First-principles data

When BCl3 adsorbed on bare Rh(111) (coverage 1.01 per nm², intact) is calculated with vdW-DF2 (remark: at best metastable, as a reacted form is lower in r2SCAN+rVV10), the shortest bond from adsorbate B to surface Rh is 2.11 Å.
When BN on the Al/Rh-terminated (110) surface of RhAl is calculated with rev-vdW-DF2, the shortest bond from adsorbate B to surface Rh is 2.01 Å, the shortest bond from adsorbate B to surface Al is 2.24 Å, the shortest bond from adsorbate N to surface Al is 2.10 Å, the shortest bond from adsorbate N to surface Rh is 2.16 Å and the B-N bond length within the adsorbate is 1.33 Å.